1. amorphous indium gallium zinc oxide with an atomic ratio of In:Ga:Zn = 2:1:3, O atom (bonded to 1 In and 3 Zn; 2.91 Å from the defect) at an O vacancy holding two H (charge 0; as two H on metals; the missing O was bonded to 4 In; nearest metals In at 2.2 Å, In at 2.3 Å, In at 2.4 Å, In at 2.8 Å and Zn at 3.0 Å): DFT (r2SCAN) (remark: not checked against measurements; a learned potential made the glass; with the core hole its sign may differ) initial-state O 1s core-level binding energy shift relative to the O average in the defect-free film -0.16 eV, initial-state chemical shift of the O 1s XPS binding energy from the same atom's defect-free value 0.07 eV
2. amorphous In-Ga oxide (In:Ga = 1:2), O atom (bonded to 1 In and 2 Ga; 3.28 Å from the defect) at an O vacancy holding one H (charge -1; as H on metal; the missing O was bonded to 1 In and 2 Ga; nearest metals Ga at 1.7 Å, Ga at 1.9 Å, In at 2.2 Å, In at 3.2 Å and Ga at 3.5 Å): DFT (r2SCAN) (remark: not checked against measurements; a learned potential made the glass; the structure isn't a minimum in HSE06; metals trap two of the electrons, and in HSE06 such forms are almost never as stable as charge +1; without the cell's charged background, about 0.2 eV higher per unit of positive charge; with the core hole its sign may differ) initial-state O 1s core-level binding energy shift relative to the O average in the defect-free film -0.36 eV, initial-state chemical shift of the O 1s XPS binding energy from the same atom's defect-free value -0.17 eV
3. amorphous indium gallium zinc oxide with an atomic ratio of In:Ga:Zn = 2:3:1, O atom (bonded to 2 In and 1 Ga; 2.17 Å from the defect) at an O vacancy holding two H (charge +2; as one H on metal and a hydroxyl; the missing O was bonded to 2 In and 1 Ga; nearest metals Ga at 1.8 Å, In at 2.1 Å, In at 2.5 Å, Ga at 2.9 Å and Zn at 3.1 Å): DFT (r2SCAN) (remark: not checked against measurements; a learned potential made the glass; without the cell's charged background, about 0.2 eV higher per unit of positive charge; with the core hole its sign may differ) initial-state O 1s core-level binding energy shift relative to the O average in the defect-free film -0.30 eV, initial-state chemical shift of the O 1s XPS binding energy from the same atom's defect-free value 0.13 eV
4. amorphous Ga-Zn oxide (Ga:Zn = 5:1), O atom (bonded to 3 Ga; 3.93 Å from the defect) at an O vacancy holding one H (charge +1; as H on metal; the missing O was bonded to 3 Ga; nearest metals Ga at 1.9 Å, Ga at 2.0 Å, Ga at 2.1 Å, Ga at 3.0 Å and Ga at 3.5 Å): DFT (r2SCAN) (remark: not checked against measurements; a learned potential made the glass; without the cell's charged background, about 0.2 eV higher per unit of positive charge; with the core hole its sign may differ) initial-state O 1s core-level binding energy shift relative to the O average in the defect-free film -0.01 eV, initial-state chemical shift of the O 1s XPS binding energy from the same atom's defect-free value 0.28 eV